Calculated properties

PET-OMat-S (machine-learned potential) run on MgLaNi2Ge2 (#164) finished: frequency of the lowest Γ-point optical mode (negative values denote imaginary frequencies) = 79.63 1/cm